## CuIn (P6/mmm)
DFT-r2SCAN results
formation energy: -0.05 eV/atom